Computed values

compound; symmetry; system; method; result
TiSi2O6; C222; (001) plane strained biaxially by +3%; LDA; "energy relative to the unstrained cell 8.718 meV/atom; mean in-plane stress, positive in tension 3.081 GPa"
GaAl6PAs6; Imm2; -; GGA-PBE; longest distance from Al to its first shell of neighbours 2.478 Å
AlInO3; R-3c; -; GGA-PBE; "lattice constant a 5.230 Å; lattice constant c 13.02 Å; density 6.131 g/cm³; mean distance to the nearest neighbour 1.964 Å; shortest distance from Al to its first shell of neighbours 1.932 Å; longest distance from Al to its first shell of neighbours 1.932 Å"
PtSSe; -; two-dimensional structure, biaxially strained in plane by +3%; r²SCAN; calculated band gap 1.5 eV